First-principles data

We ran BEEF-vdW on tetragonal AlAsP₂Sb₂ (space group I4/mmm) and found that its atomic volume is 21.3 Å³ per atom.